First-principles data

DFT-HSE06 predicts that a copper substitutional on silicon (CuSi) in sinoite (Si2N2O) (charge +1, spin 2, about C1 symmetry, nucleus: Si with 1 O at 1.61 Å and 3 N at 1.71 to 1.74 Å, 3.19 Å from the atom with the most spin) (remark: the isotropic part lacks core polarization) has a ²⁹Si A-tensor principal component of least magnitude of 7.79 MHz, an intermediate-magnitude principal value of the ²⁹Si hyperfine tensor of 8.04 MHz and a ²⁹Si HF tensor principal value Aii (largest in magnitude) of 8.29 MHz.

transition-state theory on r2SCAN+rVV10 predicts that the reaction MoF6 → MoF5* + F* (dissociative adsorption) on TiN(100) clean surface (1.16 nm² supercell) (remark: this method missed its lab check on barriers; a higher saddle may lie on the way; a structure isn't fully relaxed; its electronic state is in doubt; the path was followed in a higher electronic state) has a log10 k_ads→TS (k in s⁻¹) at 100 °C of 2.3, a log10 k_ads→TS (k in s⁻¹) at 200 °C of 4.4, a log10 k_ads→TS (k in s⁻¹) at 300 °C of 5.7 and a log10 k_ads→TS (k in s⁻¹) at 400 °C of 6.6.

rev-vdW-DF2 gives the CCHC(CHC)CHC* fragmentation step giving CCHCCHC* + CHC* on an Ni(111) slab a TS bond distance of the cleaving C–C bond of 1.98 Å, an absolute value of the transition-state imaginary frequency, frozen slab of 418 cm^-1, a q_Bader(ads) at the TS of -1.54 e and a ΔZPE‡ (forward) of -0.10 eV.

DD-PBE0 on HSE06 geometries gives Al on Zn's site next to a vacancy of Zn in InGaZnO4 in P2/m (Ga and Zn ordered in rows, charge 0, spin 1/2, about C1 symmetry, nucleus: Ga with 5 O at 1.87 to 2.17 Å, 1.9 Å from the atom with the most spin) (remark: this charge is never the stable one; the isotropic part lacks core polarization) a ⁶⁹Ga isotropic hyperfine coupling of -98.3 MHz and an axial hyperfine coupling constant b of ⁶⁹Ga (with A∥ = a + 2b) of -1.25 MHz.

LAK on r2SCAN geometries gives a Ga atom (bonded to 4 O; to 5 O without the defect; 2.81 Å from the defect) at interstitial H (charge +1; as a hydroxyl; nearest metals In at 2.6 Å, In at 2.6 Å, Ga at 2.8 Å, In at 2.8 Å and In at 3.2 Å) in a-In-Ga-O (cation ratio In:Ga = 3:1) (remark: such values missed their lab check; a learned potential made the glass; includes a lasting rearrangement of the glass) a ⁷¹Ga quadrupolar coupling constant C_Q of 26.4 MHz.

r2SCAN-D4//ωB97X-D3(BJ) gives gas-phase Ru(CO)3(N2) fragmentation yielding Ru(CO)2(N2) and CO (remark: not checked against measurements) a bond strength (BDE, 0 K) of 1.91 eV.

harmonic transition-state theory on RPBE//rev-vdW-DF2 predicts that Al–Cl bond cleavage in adsorbed AlCl on Mo(111), leaving Al* and Cl* has a decadic logarithm of the forward rate coefficient in s⁻¹ at 200 °C of 11.7, a decadic logarithm of the forward rate coefficient in s⁻¹ at 300 °C of 11.8, a decadic logarithm of the forward rate coefficient in s⁻¹ at 400 °C of 11.9, a log10 of the backward rate constant in site⁻¹ s⁻¹ at 300 °C and unit coverages of 9.5 and a log10 of the reactive sticking coefficient at 300 °C of 0.0.

ωB97M-V/SMD//B3LYP-D4 gives the aqueous oxidation of the Ge-H bond of Ge(SiH3)F2-H (a cluster model of SiGe) by peracetic acid (3 further explicit waters, etchant at 1 mol/L, multistep oxidation) (remark: this method missed its lab check) an electronic complexation energy (reactant complex minus separated reactants) of -34.9 kJ mol⁻¹, a TS1 electronic energy relative to infinitely separated reactants (Ge-O bond forming, H transferring) of -19.0 kJ mol⁻¹, an Eel(adduct intermediate) − Eel(separated reactants) of -19.9 kJ mol⁻¹ and an electronic energy change from the isolated reactants to the product complex of -434.3 kJ mol⁻¹.